Calculations on the RuO₂(110)-supported Al_5 cluster (bare support) (lowest-energy 2D structure, lying flat) with PBEsol (remark: the slab's magnetism may be an artefact; the flat form isn't level) yield a minimum Al-Al interatomic distance in the cluster of 2.62 Å, a shortest bond length to surface O of 1.84 Å, a Bader charge transfer from the cluster to the support (positive when the cluster loses electrons) of 6.89 e, a total Hirshfeld spin moment of the cluster of 0.0 Bohr magnetons and a metal–support adhesion energy of the whole cluster, with the free cluster held in its adsorbed shape (positive if bound) of 15.13 eV. Calculations on the Pt_Ga defect in alpha-GaN (charge +1, spin 1, about Cs symmetry, nucleus: Ga with 4 N at 1.93 to 1.99 Å, 3.24 Å from the atom with the most spin, mean of 2 alike) with DD-PBE0 on HSE06 geometries (remark: the ground state is unsure; the isotropic part lacks core polarization) yield a ⁶⁹Ga isotropic hyperfine coupling of 12.6 MHz and a ⁶⁹Ga anisotropic hyperfine parameter b (A∥ = a + 2b) of 2.06 MHz. Calculations on a rearranged, initially bare m-ZrO₂(001) slab with O replaced at an areal density of 5.6 nm⁻² by 2 F per O (simulation cell with a 1.07 nm² cross-section parallel to the surface) with r2SCAN+rVV10 (remark: from a provisional projection) yield a mean ICOHP of the intact Zr–O back bonds before modification, for surface Zr bonded to 2 F of the added atoms of -4.46 eV and a final-state average ICOHP of the unbroken back bonds to O of surface Zr atoms having 2 added F neighbours of -4.56 eV. With RPBE ΔSCF on r2SCAN+rVV10 geometries, we obtain for a C atom (in C8H13Pt; bonded to H and 2 C, and to 3 Ta of the surface) of reacted Pt(MeCp)Me3 (split into C8H13Pt (on Ta) and CH3 (on Ta)) on bare Ta(110) (coverage 0.81 per nm²) (remark: its lab check passed, but had no case like this; other products may be lower) a C 1s BE (vs. EF, one-point calibration to experiment) of 284.24 eV. Calculations on a substitutional fluorine impurity (F_O) in an amorphous oxide of Ga and Zn in the atomic ratio 1:1 (at an O site with original Ga–O bond lengths of 1.85, 1.86 and 1.87 Å, EF at the CBM, referenced to ½F₂ and ½O₂) with HSE06 (remark: a learned potential made the glass; not checked against measurements; one site in one model; the ion has left its site, so it's more like an interstitial near a neutral vacancy; includes a lasting rearrangement of the glass) yield a defect formation energy, q = -1 of 0.53 eV. With PBEsol, we obtain for Mg impurity in the (111) Σ7 twist grain boundary of FCC Cu (one solute per 1.16 nm² of boundary area) (remark: only its sign in r2SCAN was checked against measurements) a Rice-Wang change in work of separation per solute atom, solute at its most stable site on either fracture surface (negative if embrittling) of -0.42 eV. Calculations on the Os_Mg defect in B1 MgO (charge +2, spin 1, about D4h symmetry, nucleus: Os with 6 O at 1.98 to 2.05 Å, part of the defect and with the most spin) with DD-PBE0 on HSE06 geometries (remark: transition-metal guests' couplings missed their lab check; the orbital term is left out, and may be large; the isotropic part lacks core polarization) yield a ¹⁸⁹Os anisotropic hyperfine parameter b (A∥ = a + 2b) of 44.6 MHz. Calculations on the reaction Co(tmeda)Cl2* → Co(CH3N(CH3)CH2CHN(CH3)CH3)Cl2* + H* on Si-terminated CoSi2(111) precovered with 6.1 Co per nm² (1.49 nm² cell, tmeda: tetramethylethylenediamine) with optB88-vdW//rev-vdW-DF2 (remark: the same calculation in rev-vdW-DF2 missed its lab check on clean surfaces' barriers; an adsorbed state may be short-lived; the barrier may be too high, as the path starts above the reactants' lowest state) yield an activation energy (Ea) relative to the adsorbed reactant state of 1.35 eV.